DFT results

We ran DFT (r2SCAN) on Fe<sub>2</sub>Al (space group Immm) and found that its minimum Fe–Fe interatomic distance is 2.51 angstrom and its minimum Al–Al interatomic distance is 2.56 angstrom.

We ran r²SCAN shifted to the HSE06 gap on K<sub>2</sub>H(BH<sub>4</sub>) (space group Imm2) and found that its refractive index in the long-wavelength limit is 1.59, its clamped-ion dielectric permittivity ε(∞) is 2.53, its refractive index at a wavelength of 589 nm is 1.62, its optical anisotropy Δn in the long-wavelength limit is 0.006, its birefringence Δn at 589 nm is 0.010 and its Abbe number is 26.

When Sc<sub>6</sub>AsP<sub>3</sub>S<sub>2</sub> (space group C2/m) is calculated with DFT (r2SCAN), the formation energy from the elements is -1.87 eV atom⁻¹.

When YSc<sub>2</sub>ZrN<sub>4</sub> (space group R3m) is calculated with DFT (r2SCAN), the interband ε<sub>2</sub> at 3 eV is 4.2 and the interband ε<sub>2</sub> at 5 eV is 5.5.

When Ag<sub>3</sub>Cu<sub>2</sub>F<sub>7</sub> (space group I4/mmm) is calculated with r²SCAN+U, the ⟨V<sub>Bader</sub>⟩(Ag) is 19.1 Å³, the ⟨V<sub>Bader</sub>⟩(Cu) is 8.1 Å³ and the ⟨V<sub>Bader</sub>⟩(F) is 12.1 Å³.

When NbFe2Ni (space group P4/mmm) is calculated with DFT (r2SCAN), the ⟨V<sub>Bader</sub>⟩(Nb) is 12.9 Å³, the ⟨V<sub>Bader</sub>⟩(Fe) is 12.2 Å³ and the ⟨V<sub>Bader</sub>⟩(Ni) is 12.9 Å³.

We ran DFT (r2SCAN) on SrAg2InAl (space group Imm2) and found that its Sr 4d partial density of states at the Fermi level per eV per Sr atom is 0.49, its Ag 4d partial density of states at the Fermi level per eV per Ag atom is 0.051, its In 5s partial density of states at the Fermi level per eV per In atom is 0.050, its In 5p partial density of states at the Fermi level per eV per In atom is 0.40 and its Al 3p partial density of states at the Fermi level per eV per Al atom is 0.54.

When Ca<sub>2</sub>PCl (space group C2/c) is calculated with r²SCAN+rVV10, the effective mass of electrons at an angle of 11° to the normal of the ab plane is 0.44 mₑ, the conduction-band effective mass along b is 0.48 mₑ and the m<sub>e</sub>* at 11° from a is 0.51 mₑ.

When ScHf<sub>4</sub>Ru<sub>5</sub> (space group P4/mmm) is calculated with DFT (r2SCAN), the formation energy from the elements is -0.84 eV atom⁻¹.

When La<sub>5</sub>Co<sub>4</sub> (space group C2/m) is calculated with DFT (r2SCAN), the elastic stiffness C44 is 14.4 GPa, the elastic stiffness C55 is 20.6 GPa, the elastic stiffness C66 is 17.2 GPa, the elastic stiffness C15 is 0.0 GPa, the elastic stiffness C25 is 3.1 GPa and the elastic stiffness C35 is -6.5 GPa.

We ran r²SCAN+rVV10 on CoTiSe4 (space group P2/m) and found that its reflectivity (450 nm) is 41 %, its reflectivity (550 nm) is 42 %, its reflectivity (633 nm) is 41 % and its reflectivity (650 nm) is 42 %.

When BaMgAu4Ga2 (space group R-3m) is calculated with DFT (r2SCAN), the 400–700 nm absorption cross section per volume of a sphere in water in the small-particle limit is 17 μm²/μm³ and the 700–1350 nm absorption cross section per volume of a sphere in water in the small-particle limit is 3.0 μm²/μm³.

We ran DFT (r2SCAN) on CaYIn4 (space group Pmmm) and found that its reflectivity (450 nm) is 59 %, its reflectivity (550 nm) is 62 %, its reflectivity (633 nm) is 63 % and its reflectivity (650 nm) is 62 %.

When LaY<sub>2</sub>Fe<sub>9</sub> (space group R-3m) is calculated with DFT (r2SCAN), the local magnetic moment on La is -0.37 μ_B and the local magnetic moment on Y is -0.53 μ_B.

We ran r²SCAN+U on RaMn2O3 (space group Immm) and found that its energy offset ΔE to the next same-spin valence band is 0.30 eV.

When Mo<sub>4</sub>ZnAlC<sub>2</sub> (space group P-6m2) is calculated with DFT (r2SCAN), the interband ε<sub>2</sub> at 0.5 eV is 30, the interband ε<sub>2</sub> at 0.75 eV is 31, the interband ε<sub>2</sub> at 1 eV is 23, the interband ε<sub>2</sub> at 1.25 eV is 28, the interband ε<sub>2</sub> at 1.5 eV is 30 and the interband ε<sub>2</sub> at 2 eV is 16.